First-principles data

1. Li3Sr2Cu2N3 (Cmmm), temperature: 300, mass of: Cu, mass: 6.9: Boltzmann equation in PET-MAD, on a structure that the potential relaxed and DFT didn't, with Cu's mass set to 6.9 direction-averaged lattice thermal conductivity κ_lat at 300 K from the phonon BTE with a machine learning potential and one element's atomic mass altered 13.44 W m⁻¹ K⁻¹, κL along the highest-κL direction with one element's mass modified (BTE, MLIP, 300 K) 25.31 W m⁻¹ K⁻¹, lowest directional κL at 300 K from the phonon Boltzmann transport equation using a machine-learning interatomic potential, with one element's mass modified 4.44 W m⁻¹ K⁻¹, κL,max/κL,min at 300 K with the mass of one element altered (MLIP, BTE) 5.70, average isotopically pure lattice thermal conductivity at 300 K (BTE, machine-learning potential, atomic mass of one element changed) 14 W m⁻¹ K⁻¹, mean frequency-normalised phonon broadening at 300 K from Boltzmann transport using an ML force field with one element's atomic mass artificially changed 2.2 %
2. sodium yttrium oxide (R-3m), temperature: 300, mass of: Na, mass: 39.1: Boltzmann equation in PET-MAD, on a structure that the potential relaxed and DFT didn't, with Na's mass set to 39.1 direction-averaged lattice thermal conductivity κ_lat at 300 K from the phonon BTE with a machine learning potential and one element's atomic mass altered 7.02 W m⁻¹ K⁻¹, κL along the highest-κL direction with one element's mass modified (BTE, MLIP, 300 K) 8.79 W m⁻¹ K⁻¹, lowest directional κL at 300 K from the phonon Boltzmann transport equation using a machine-learning interatomic potential, with one element's mass modified 3.47 W m⁻¹ K⁻¹, κL,max/κL,min at 300 K with the mass of one element altered (MLIP, BTE) 2.54, average isotopically pure lattice thermal conductivity at 300 K (BTE, machine-learning potential, atomic mass of one element changed) 7.02 W m⁻¹ K⁻¹, mean frequency-normalised phonon broadening at 300 K from Boltzmann transport using an ML force field with one element's atomic mass artificially changed 2.2 %
3. PbBeGeO4 (Pnma), temperature: 300, mass of: Pb, mass: 40.0: Boltzmann equation in PET-MAD, on a structure that the potential relaxed and DFT didn't, with Pb's mass set to 40 direction-averaged lattice thermal conductivity κ_lat at 300 K from the phonon BTE with a machine learning potential and one element's atomic mass altered 5.49 W m⁻¹ K⁻¹, κL along the highest-κL direction with one element's mass modified (BTE, MLIP, 300 K) 6.55 W m⁻¹ K⁻¹, lowest directional κL at 300 K from the phonon Boltzmann transport equation using a machine-learning interatomic potential, with one element's mass modified 4.02 W m⁻¹ K⁻¹, κL,max/κL,min at 300 K with the mass of one element altered (MLIP, BTE) 1.63, average isotopically pure lattice thermal conductivity at 300 K (BTE, machine-learning potential, atomic mass of one element changed) 5.52 W m⁻¹ K⁻¹, mean frequency-normalised phonon broadening at 300 K from Boltzmann transport using an ML force field with one element's atomic mass artificially changed 1.8 %
4. Y2Mg3P4 (P3m1), temperature: 300, mass of: Y, mass: 159.0: Boltzmann equation in PET-MAD, on a structure that the potential relaxed and DFT didn't, with Y's mass set to 159 direction-averaged lattice thermal conductivity κ_lat at 300 K from the phonon BTE with a machine learning potential and one element's atomic mass altered 3.75 W m⁻¹ K⁻¹, κL along the highest-κL direction with one element's mass modified (BTE, MLIP, 300 K) 4.65 W m⁻¹ K⁻¹, lowest directional κL at 300 K from the phonon Boltzmann transport equation using a machine-learning interatomic potential, with one element's mass modified 1.95 W m⁻¹ K⁻¹, κL,max/κL,min at 300 K with the mass of one element altered (MLIP, BTE) 2.38, average isotopically pure lattice thermal conductivity at 300 K (BTE, machine-learning potential, atomic mass of one element changed) 3.78 W m⁻¹ K⁻¹, mean frequency-normalised phonon broadening at 300 K from Boltzmann transport using an ML force field with one element's atomic mass artificially changed 3.3 %